Computed values

Crystal, Case, Method, Remark, "log10 of the net rate per site in s⁻¹ at 150 °C, ignoring competing reactions", "log10 of the net rate per site in s⁻¹ at 250 °C, ignoring competing reactions", "log10 of the net rate per site in s⁻¹ at 350 °C, ignoring competing reactions"
bare (110) face of tungsten, "reaction [C4H7O]* + Mo(NtBu)2(NMe2)2 → NMe2* + [C4H7O]Mo(NtBu)2(NMe2)* (Mo(NtBu)2(NMe2)2 = bis(tert-butylimido)bis(dimethylamido)molybdenum) at a full inhibitor layer of butanal (bound by butanal → C4H7O* + ½ H2; 4.0 per nm²), less one molecule per cell,, 1.48 nm² supercell, gas pressure 10 Pa", transition-state theory on r²SCAN+rVV10, "not checked against measurements; an unconfirmed saddle; its electronic state is in doubt; the product can fall back, so it assumes a further step that takes 1 s; with estimated vibrations", -16.6, -15.1, -15.6